Calculated properties

Within PBEsol+D3(BJ), Hg2SiSe2S2 in P1 is found to have a calculated band gap of 0.9 eV. Within MVS, Mg$_{3}$ZnO$_{4}$ in P4/nmm, #129 (-0.75% (001) biaxial strain) is found to have a calculated band gap of 3.7 eV. La2Rh3Ge in R-3m was studied in HSEsol, where its calculated band gap equals 0.0 eV. Within mBJ, K5AuO2Te in P4/mmm is found to have a calculated band gap of 3.2 eV.